AuCu$_{2}$Zn (I-4m2); DFT-PBEsol; density of states within about 0.2 eV of the Fermi energy 0.295 states/eV per atom; Fermi velocity averaged over the Fermi surface 10.99 10⁵ m/s; Hill shear modulus 39.40 GPa; polycrystalline Young's modulus (Hill) 109.0 GPa; elastic stiffness coefficient c$_{11}$ 180.1 GPa; elastic stiffness coefficient c$_{12}$ 144.9 GPa
Pd$_{5}$In (P-6m2), at the lattice parameters of Ag$_{5}$In; optPBE-vdW; density of states within about 0.2 eV of the Fermi energy 1.898 states/eV per atom
CaPdAl6 (P4/mmm), -2.4% biaxial strain in the (001) plane, other dimensions held; DFT-r2SCAN; density of states within about 0.2 eV of the Fermi energy 0.268 states/eV per atom; strain energy per atom 11.97 meV per atom; average of the two in-plane principal stresses (tension taken as positive) -4.496 GPa
Nb$_{5}$Mo (P4/mmm); DFT-HSE06; density of states within about 0.2 eV of the Fermi energy 0.970 states/eV per atom
AgAuIn$_{2}$ (P4/mmm), at 10 GPa; r2SCAN-L; density of states within about 0.2 eV of the Fermi energy 0.269 states/eV per atom
CdLaSn (P6$_{3}$/mmc); r2SCAN+SOC; density of states within about 0.2 eV of the Fermi energy 0.639 states/eV per atom
InAl$_{3}$N$_{2}$As$_{2}$ (P3m1); PBEsol+D3(BJ)+SOC; density of states within about 0.2 eV of the Fermi energy 0.084 states/eV per atom
Mg$_{2}$LaInSi (I4mm); DFT-r2SCAN; density of states within about 0.2 eV of the Fermi energy 0.544 states/eV per atom; Drude plasma energy ħω_p averaged over directions 3.358 eV; basal-plane Drude plasma energy ħω_p 2.983 eV; unscreened plasma frequency along c 4.004 eV; directionally averaged resistivity–mean free path product 18.65 10⁻¹⁶ Ω m²; ab-plane ρ × λ 24.64 10⁻¹⁶ Ω m²
PdAl$_{2}$ (Fm-3m), +3.6% biaxial (001) strain at constant perpendicular cell length; DFT-PBEsol; density of states within about 0.2 eV of the Fermi energy 0.403 states/eV per atom; Fermi velocity averaged over the Fermi surface 10.30 10⁵ m/s; strain energy per atom 32.76 meV per atom; average of the two in-plane principal stresses (tension taken as positive) 7.870 GPa
SrHfP$_{2}$ (R-3m); MS2; density of states within about 0.2 eV of the Fermi energy 0.115 states/eV per atom
Ga$_{4}$NP$_{2}$Sb (P3m1); DFT-HSE06; density of states within about 0.2 eV of the Fermi energy 0.083 states/eV per atom
MnIrCu2 (I4/mmm, no. 139); vdW-DF-cx; density of states within about 0.2 eV of the Fermi energy 0.746 states/eV per atom; Fermi velocity averaged over the Fermi surface 3.120 10⁵ m/s; spin polarization near the Fermi level 31.23 %; maximum local spin moment 3.401 Bohr magnetons
RuPdAlGa (Pmmm), at the lattice parameters of RuPdZnGa; HISS; density of states within about 0.2 eV of the Fermi energy 0.139 states/eV per atom
Ge2Si3C3 (Pm); MS-B86bl; density of states within about 0.2 eV of the Fermi energy 0.169 states/eV per atom
Cs$_{2}$LiCdF$_{6}$ (I4/mmm); N12 (remark: doubtful: the average over energy may be far from the value at the Fermi level itself, and can even change the other way); density of states within about 0.2 eV of the Fermi energy 1.025 states/eV per atom
RuO$_{2}$ (P4$_{2}$/mnm), uniaxial ε_[100] = +1.5%, ε$_{⊥}$ = 0; DFT-PBEsol; density of states within about 0.2 eV of the Fermi energy 0.606 states/eV per atom; Drude plasma energy ħω_p averaged over directions 3.605 eV; directionally averaged resistivity–mean free path product 11.66 10⁻¹⁶ Ω m²; strain energy per atom 2.302 meV per atom; axial stress under uniaxial loading (tensile positive) 4.697 GPa; vs experiment: unstrained RuO2 (P42/mnm): plasma energy 5.22 eV (Drude term of Drude-Lorentz fit, bulk)
ZnInF$_{6}$ (R-3), applied [0001]–[1-100] shear of +5.4%; DFT-r2SCAN; density of states within about 0.2 eV of the Fermi energy 0.860 states/eV per atom; strain energy per atom 4.828 meV per atom; σ$_{shear}$ 2.099 GPa
V2PtC (R3m); DFT-r2SCAN; density of states within about 0.2 eV of the Fermi energy 0.689 states/eV per atom; Fermi velocity averaged over the Fermi surface 3.101 10⁵ m/s
PtTe (R-3m), +0.8% (0001) biaxial strain; rVV10; density of states within about 0.2 eV of the Fermi energy 0.518 states/eV per atom; Fermi velocity averaged over the Fermi surface 7.297 10⁵ m/s; strain energy per atom 1.379 meV per atom; average of the two in-plane principal stresses (tension taken as positive) 1.087 GPa
LaMn$_{2}$AlGaC (P4mm); DFT-PBEsol; density of states within about 0.2 eV of the Fermi energy 0.516 states/eV per atom; spin polarization near the Fermi level -23.39 %; Hill shear modulus 103.5 GPa; polycrystalline Young's modulus (Hill) 250.1 GPa; elastic stiffness coefficient c$_{11}$ 318.6 GPa; elastic stiffness coefficient c$_{12}$ 94.51 GPa
TaV$_{2}$SiC$_{4}$ (P3m1), +2% (10-10) biaxial strain; DFT-PBEsol; density of states within about 0.2 eV of the Fermi energy 0.627 states/eV per atom; strain energy per atom 10.47 meV per atom; average of the two in-plane principal stresses (tension taken as positive) 7.096 GPa
W$_{3}$Pd (Pm-3n); mBEEF; density of states within about 0.2 eV of the Fermi energy 0.874 states/eV per atom
Ca$_{2}$Rh$_{3}$Pd (R-3m), at the lattice parameters of Ca$_{2}$Rh$_{3}$Ni; DFT-r2SCAN; density of states within about 0.2 eV of the Fermi energy 0.664 states/eV per atom
Ag2AuIn (F-43m); DFT-PBEsol; density of states within about 0.2 eV of the Fermi energy 0.267 states/eV per atom; Drude plasma energy ħω_p averaged over directions 8.369 eV; directionally averaged resistivity–mean free path product 9.422 10⁻¹⁶ Ω m²